DFT results

PET-MAD-S 1.6 (machine-learned potential) run on Ge7Si [Pmm2], +3% biaxial strain in the (100) plane, other dimensions held finished: elastic strain energy = 18.46 meV per atom, average in-plane stress (σ_xx + σ_yy)/2 (tensile > 0) = 4.114 GPa